DFT results

LaY3Ag2 (P4/mmm)
functional: HSE06
C33: 63.86 GPa
C44: 29.51 GPa
Hill-averaged Poisson ratio: 0.282
isotropic aggregate VP: 3.566 km/s
transverse elastic wave velocity in the polycrystal: 1.964 km/s
θD from elastic constants: 213.7 K

CoZr₄N₅ (I4/m), spin polarisation off
functional: rev-vdW-DF2
remark: doubtful: it includes the strain energy of another functional's geometry
energy relative to the ferromagnetically initialized state: 563.1 meV per Co atom

Hf₃Ti₃CoSeS (P6̄), (0001) plane strained biaxially by +1.6%
functional: r²SCAN+SOC
V/N: 16.6 Å³ per atom

ScCoAlGa (Cmc21)
functional: r²SCAN
D(E) averaged from about 0.2 eV below to about 0.2 eV above EF: 0.660 states/eV per atom

CoRhBr₆ (R3̄)
functional: LDA+U
D(E) averaged from about 0.2 eV below to about 0.2 eV above EF: 0.802 states/eV per atom
degree of spin polarisation around EF: 1.13 %
maximum atom-resolved spin moment: 2.476 μ_B

high quartz (silicon dioxide)
functional: GW (G0W0@HSE06)
calculated band gap: 9.26 eV
lab value: SiO2 (phase not stated): band gap = 9.1 eV (298 K)

Ac2La4O8IBr (I4/mmm)
functional: MACE-MPA-0+D3(BJ) (machine-learned potential)
V/N: 20.4 Å³ per atom

ZnCrSi4O10 (P4/ncc)
functional: SevenNet-0 (machine-learned potential)
V/N: 12.6 Å³ per atom

Ni₃Fe (I4/mmm)
functional: EAM (force field)
shear modulus (VRH average): 69.66 GPa
isotropic Young's modulus in the Voigt–Reuss–Hill (VRH) scheme: 182.4 GPa
C11: 204.4 GPa
C12: 135.2 GPa
C13: 139.9 GPa
C33: 197.4 GPa

C₁₀H₁₀O₄S₂ (P1̄)
functional: HSE06+D3
calculated Eg (direct): 4.089 eV
hole effective mass (harmonic mean over directions): 1.673 m_e

SnSiFe₆Ge₄ (P6/mmm)
functional: PBEsol
degree of spin polarisation around EF: -54.62 %
maximum atom-resolved spin moment: 1.278 μ_B

K2BaPtO4 (I-4m2), +2% biaxial strain in the (001) plane
functional: SCAN
V/N: 17.6 Å³ per atom